Computed values

With r2SCAN, we obtain for YScAl2N4 in Cmmm a V/N of 11 A^3/atom.
Calculations on the point defect Cd_{Zn} in L12 NbZn3 (1 in 24) with r2SCAN yield a near-Fermi-level density of states (DOS, window half-width ≈ 0.4 eV) of 0.338 states/eV per atom.